Computed values

BaIn8 (#139)
functional: r²SCAN
bulk elastic modulus: 34 GPa